Calculated properties

| formula | case | functional | remark | result |
|---|---|---|---|---|
| monoclinic hafnia | Sn-for-Hf substitution next to Li in an interstitial position, charge +1, atom: O with 1 Li at 2.02 Å, 1 Sn at 2.15 Å and 3 Hf at 2.25 to 2.37 Å, 2.0 Å from the defect | r2SCAN ΔSCF | such values missed their lab check | O 1s XPS chemical shift vs. the equivalent site in the defect-free crystal 0.39 eV; O 1s binding energy minus its site-averaged value in the defect-free lattice 0.64 eV; initial-state O 1s binding-energy shift with respect to the corresponding site in the pristine crystal 0.55 eV; core-hole screening component of the oxygen 1s XPS chemical shift vs. the same crystallographic site in the defect-free crystal -0.16 eV |
| amorphous InGaZnO_x (In/Ga/Zn molar ratio 10/1/1) | O atom (neighbours In at 2.01 Å (which has 6 O), In at 2.10 Å (6 O), In at 2.11 Å (6 O)), defect-free quenched configuration #7 | r2SCAN ΔSCF | not checked against measurements; a learned potential made the glass | ΔEB(O 1s) with respect to the pristine-film O average -0.81 eV |
| bare (0001)-oriented slab of hexagonal La2O3 | surface O atom (bonded to 4 La; 1.1 Å below the adsorbate-free surface's top heavy atom) beside reacted SiHCl3 (split into Cl2HSi (on La and O) and Cl (on La)), surface coverage 0.83 nm⁻² | PBEsol ΔSCF on r2SCAN+rVV10 geometries | its lab check passed, but had no case like this; the substrate's O line converged slowly; other products may be lower; a little less sure, as it converged slowly | XPS chemical shift of O 1s from the substrate component -0.19 eV |
| clean (100) surface of germanium with p(2×2) ordering of buckled dimers | O atom (bonded to C and Al, and to Ge of the surface) of intact adsorbed AlMe2(OiPr), surface coverage 0.78 nm⁻² | PBEsol ΔSCF on r2SCAN+rVV10 geometries | not checked against measurements | O 1s XPS chemical shift vs. the O atom bonded to C and Al in gas-phase dimethylaluminium isopropoxide (DMAI) -0.18 eV |
| orthorhombic-phase (100) Hf0.5Zr0.5O2 on top of a-SiO2 | O atom (bonded to 2 Hf at 2.08 to 2.17 Å and 1 Zr at 2.12 Å; 2.7 Å from the defect's centre; 1.9 Å into the orthorhombic Hf0.5Zr0.5O2 from the interface) at an O vacancy with added 2 F (charge 0; at the interface) in a stack | r2SCAN ΔSCF on HSE06 geometries | atoms' shifts narrowly missed their lab check; one small model of the interface; the alloy is an ordered stand-in | O 1s CLS referenced to the mean line inside the orthorhombic Hf0.5Zr0.5O2 without the defect 0.01 eV |
| uncovered (111) face of copper | O atom (bonded to C and Si; one of 3 alike) of intact adsorbed (3-aminopropyl)triethoxysilane, surface coverage 0.67 nm⁻² | RPBE ΔSCF on r2SCAN+rVV10 geometries | not checked against measurements; the hole is probably overscreened in this small cell | core-level O 1s binding-energy shift (relative to O bonded to C and Si in gaseous APTES, after adding the adsorbate-free surface's work function) -0.35 eV |
| amorphous Ta2O5 with 4.7 OH per nm² | O atom (bonded to Mo, and to Ta of the surface) of intact adsorbed MoO2Cl2, coverage 0.79 per nm² | r2SCAN ΔSCF on r2SCAN+rVV10 geometries | not checked against measurements; one small patch, and a learned potential made the glass; the surface is metastable, as it has a lower form | chemical shift ΔEb of the oxygen 1s binding energy relative to oxygen bonded to molybdenum in MoO2Cl2 vapour -2.75 eV; O 1s CLS in the initial-state approximation, relative to O bonded to Mo in isolated MoO2Cl2 molecules -1.15 eV; final-state component ΔE_final of the O 1s shift from O bonded to Mo in MoO2Cl2 gas -1.60 eV |
| amorphous In-Ga oxide (In:Ga = 2:1) | O atom (of those within 4 Å) whose 1s level changes most at an O vacancy holding one H (charge +1) | r2SCAN ΔSCF | not checked against measurements; a learned potential made the glass; without the cell's charged background, about 0.2 eV higher per unit of positive charge; some sites aren't minima in HSE06; some sites include a lasting rearrangement of the glass | mean shift in O 1s core-electron binding energy (ΔCEBE) across 24 sites, measured from the oxygen average in the defect-free film 0.15 eV; lowest of 24 site-resolved oxygen 1s binding-energy shifts, with the oxygen mean in the defect-free film taken as zero -0.58 eV; highest O 1s core-level shift among 24 sites, relative to the mean O 1s binding energy of the defect-free film 0.67 eV; O 1s core-level shift (CLS) from the mean O 1s binding energy of the defect-free film, averaged over the 5 sites with 2 In and 1 Ga nearest neighbours -0.08 eV; O 1s core-level shift (CLS) from the mean O 1s binding energy of the defect-free film, averaged over the 3 sites with 2 In and 2 Ga nearest neighbours 0.37 eV; O 1s core-level shift (CLS) from the mean O 1s binding energy of the defect-free film, averaged over the 8 sites with 3 In and 1 Ga nearest neighbours 0.34 eV |